Within PBEsol+D3(BJ), Si_B in orthorhombic Li2B2S5 in Cmcm (1 in 8) is found to have a theoretical E_gap (HOMO-LUMO) of 0.599 eV.